DFT results

wurtzite AlN (P63mc), -0.8% biaxial strain in the (0001) plane
functional: GW (G0W0@LDA)
theoretical band gap: 6.23 eV
lab value: unstrained AlN (wurtzite, P63mc): band gap 6.2 eV (300 K, direct)

In1 N2 Sc1 (P3m1), at 12 GPa
functional: DFT-PBEsol
remark: doubtful
static dielectric constant: 22.8

Mo5 Ti1 (P4/mmm), +1% uniaxial strain along [100]
functional: EAM (force field)
energy relative to the unstrained cell: 1.479 meV/atom
uniaxial stress, positive in tension: 2.978 GPa

B2 F8 Mg1 (P-3m1)
functional: SevenNet-0+D3(BJ) (machine-learned potential)
remark: without LO-TO splitting
highest zone-center phonon: 1171 cm⁻¹

C5 Ti4 W1 (R-3m), +2% biaxial strain in the (10-10) plane
functional: DFT-PBE
volume: 10.5 Å³ per atom

Al3AsSb2 (P3m1)
functional: DFT-PBE
remark: doubtful: it includes the strain energy of another functional's geometry
formation energy: -0.25 eV per atom

GaAl3O6 (R3), +1.5% biaxial strain in the (11-20) plane, other dimensions held
functional: DFT-PBEsol
electron effective mass: 0.36 electron masses

Br5 Na2 Rb3 (I4/mmm), at 8 GPa
functional: DFT-PBE
remark: doubtful
hole mass (harmonic mean over directions): 1.492 m_e

Al1 Cu1 Ni1 Rh1 (F-43m)
functional: DFT-PBEsol
mean Fermi velocity: 3.275 10⁵ m/s

O6 S1 Te1 (I4/mmm), at 7.5 GPa
functional: DFT-PBEsol
lattice constant a: 4.973 Å
lattice constant c: 14.21 Å
density: 4.832 g/cm³
mean distance to the nearest neighbour: 1.672 Å
mean distance from the Te site to its 6 nearest neighbours: 1.896 Å

C3 Pb1 Si3 Sn1 (Pmm2)
functional: DFT-PBE
volume: 15.3 Å³ per atom

Hg2SSe (P3m1), +2.4% biaxial strain in the (0001) plane, other dimensions held
functional: MACE-MPA-0 (machine-learned potential)
energy relative to the unstrained cell: 9.541 meV/atom
mean in-plane stress, positive in tension: 2.104 GPa